Calculated properties

| crystal | space group | method | remark | result |
|---|---|---|---|---|
| double perovskite CaFeTi2O6 | - | hybrid DFT (HSE06) | - | calculated energy band gap 1.71 eV |
| MgIn4 | I4/m | DFT (r2SCAN) | metallic, and in good metals electrons carry most of the heat | bulk modulus divided by modulus of rigidity 7.86; longitudinal sound velocity 2.82 km s⁻¹; transverse sound velocity 0.93 km s⁻¹; average sound velocity 1.06 km s⁻¹; Debye temp. 108 K; minimum lattice thermal conductivity 0.31 W/(m·K) |
| triclinic Sm(NO3)3·6H2O | P-1 | r²SCAN+rVV10 | - | elastic stiffness constant C44 9.2 GPa; elastic stiffness constant C55 7.7 GPa; elastic stiffness constant C66 9.9 GPa; elastic stiffness constant C14 1.0 GPa; elastic stiffness constant C15 -0.4 GPa; elastic stiffness constant C16 -4.5 GPa |
| orthorhombic La3AgAu3 | Imm2 | DFT (r2SCAN) | - | number of electrons in occupied 5d states per Au atom 9.5; centroid of the occupied Au 5d PDOS (E_F = 0) -5.00 eV |
| orthorhombic Ca2YZn4Ge4 | Immm | DFT (r2SCAN) | - | main component V_zz of the EFG tensor at Ca -0.69 ×10²¹ V/m²; EFG asymmetry parameter η at the Ca site 0.92; abs(C_Q) for Ca 0.677 MHz; highest ν_NQR(Ca) 0.132 MHz; main component V_zz of the EFG tensor at Y -2.22 ×10²¹ V/m²; EFG asymmetry parameter η at the Y site 0.67 |
| monoclinic CsRbBeCl4 | P21/m | r²SCAN+rVV10 | - | m_e* 0.41 m_e |
| monoclinic Ba2Sr2Sb3 | C2/m | r²SCAN+rVV10 | - | bulk modulus divided by modulus of rigidity 1.97; longitudinal sound velocity 3.19 km s⁻¹; transverse sound velocity 1.75 km s⁻¹; average sound velocity 1.96 km s⁻¹; Debye temp. 169 K; minimum lattice thermal conductivity 0.32 W/(m·K) |
| tetragonal Sr2AuSn | P4/mmm | DFT (r2SCAN) | - | volume-normalised absorption cross-section of a small spherical particle in water over 400–700 nm 31 μm²/μm³; volume-normalised absorption cross-section of a small spherical particle in water over 700–1350 nm 5.7 μm²/μm³ |
| orthorhombic La2PtGa3 | Pmm2 | DFT (r2SCAN) | - | free-carrier plasma frequency 2.97 eV; root mean square (RMS) electron velocity on the Fermi surface 3.08 ×10⁵ m/s; product of resistivity and mean free path 18.8 ×10⁻¹⁶ Ω m²; lowest Drude plasma frequency 2.48 eV; maximum plasma frequency 3.32 eV; ρλ product along the best axis 15.1 ×10⁻¹⁶ Ω m² |
| orthorhombic K2AgCdCl5 | Cmc21 | hybrid DFT (HSE06) | - | calculated minimum direct band gap 3.67 eV; calculated band-gap energy (incl. SOC) 3.61 eV |
| tetragonal Cs2KNbTe4 | I-42m | r²SCAN+rVV10 shifted to the HSE06 gap | - | calculated E_onset − E_g 0.02 eV; direct absorption edge (α = 10 μm⁻¹) 2.27 eV; direct-transition absorption coefficient α(589 nm) 6.5 per μm; ideal solar cell efficiency η (thickness L = 0.5 μm, direct absorption) 25.9 % |
| Ba2AuGe3 | P-6m2 | DFT (r2SCAN) | - | calculated energy band gap 0.00 eV |